First-principles data

When a missing O atom (V_O) in quartz-type germanium oxide (charge +1, spin 1/2, about C1 symmetry, nucleus: Ge with 3 O at 1.76 to 1.77 Å, with the most spin) is calculated with PBEsol on HSE06 geometries (remark: this charge is never the stable one), the C_Q(⁷³Ge) is -8.28 MHz and the spin-up minus spin-down electron count in the atom's Voronoi cell is 0.558 electrons.